First-principles data

| Compound | Symmetry | System | Theory | Remark | Result |
|---|---|---|---|---|---|
| α-Zn3(BO3)(PO4) | - | hole carriers | HSE06 + spin-orbit coupling | - | thermopower S with 1e+18 carriers/cm³ at room temperature 676 uV/K; thermopower S with 1e+19 carriers/cm³ at room temperature 478 uV/K; thermopower S with 1e+20 carriers/cm³ at room temperature 284 uV/K; thermopower S with 1e+21 carriers/cm³ at room temperature 108 uV/K |
| Ag6Te2Se | C2/m | hole carriers | HSE06 + spin-orbit coupling | - | thermopower S with 1e+18 carriers/cm³ at room temperature 131 uV/K; thermopower S with 1e+19 carriers/cm³ at room temperature 153 uV/K; thermopower S with 1e+20 carriers/cm³ at room temperature 83 uV/K; thermopower S with 1e+21 carriers/cm³ at room temperature 29 uV/K |
| Zn2OSe | I-42d | electrons | r2SCAN + spin-orbit coupling | - | thermopower S with 1e+18 carriers/cm³ at room temperature -240 uV/K; thermopower S with 1e+19 carriers/cm³ at room temperature -86 uV/K; thermopower S with 1e+20 carriers/cm³ at room temperature -23 uV/K |
| Ba3ZnPtO6 | R-3c | mobile electrons | r2SCAN + spin-orbit coupling | The electrons are so heavy that they may hop rather than move in bands, which the calculation assumes | thermopower S with 1e+18 carriers/cm³ at room temperature -768 uV/K; thermopower S with 1e+19 carriers/cm³ at room temperature -569 uV/K; thermopower S with 1e+20 carriers/cm³ at room temperature -372 uV/K; thermopower S with 1e+21 carriers/cm³ at room temperature -183 uV/K |